First-principles data

r2SCAN predicts that Ru_Zr at the (0001) I2 stacking fault in hexagonal Zr (P63/mmc) (remark: this method missed its lab check; a lower structure may be missing) has a change in fault energy per 1% of sites, estimated for a dilute random solid solution of -8.5 mJ/m². r2SCAN (VASP) gives Sc replacing Au at the coherent twin interface with (111) twin plane in cubic Au (Fm-3m) (remark: this method missed its lab check) a change in fault energy per 1% of sites, estimated for a dilute random solid solution of 0.5 mJ/m².